crystal, system, functional, remark, result
amorphous SiO2 with 4.1 OH per nm², "reaction O-[C4H12NSi]* + HfCpCl3 → O-Hf(C5H5)Cl2* + [C4H12NSi]Cl (HfCpCl3 = trichloro(cyclopentadienyl)hafnium) at a full inhibitor layer of bis(dimethylamino)dimethylsilane (bound by SiMe2(NMe2)2 + H* → SiC4H12N* + C2H7N; 2.1 per nm²), less one molecule per cell,, 1.45 nm² cell, gas at 10 Pa", transition-state theory on ωB97M-V//r2SCAN+rVV10, not checked against measurements; one patch of a glass that a learned potential made; the reference layer relaxed to a lower form; the slab has a lower form; with estimated vibrations, "log10(net TOF / s⁻¹) at 150 °C, without competing reactions -11.6; log10(net TOF / s⁻¹) at 250 °C, without competing reactions -9.6; log10(net TOF / s⁻¹) at 350 °C, without competing reactions -8.3"
amorphous Al2O3 with 7.2 OH per 100 Å² of surface, "reaction O-[C2H5]* + MoO2Cl2 → O-MoO2Cl* + [C2H5]Cl at a full inhibitor layer of iodoethane (bound by EtI + H* → C2H5* + HI; 4.5 per nm²), 10 Pa gas pressure, 1.11 nm² cell", transition-state theory on r2SCAN+rVV10, "not checked against measurements; from a constrained structure, not a true saddle; one patch of a glass that a learned potential made; the slab has a lower form; with estimated vibrations", "log10(net TOF / s⁻¹) at 250 °C, without competing reactions -5.8; log10(net TOF / s⁻¹) at 400 °C, without competing reactions -4.7; log10(net TOF / s⁻¹) at 550 °C, without competing reactions -4.0"